Task: estimate the LDA result for tetragonal ZrSiSe [No. 129].
Answer: calculated electronic band gap 0.00 eV

Task: estimate the HSE06 result for orthorhombic CoAsTe [No. 31].
Answer: calculated electronic band gap 0.00 eV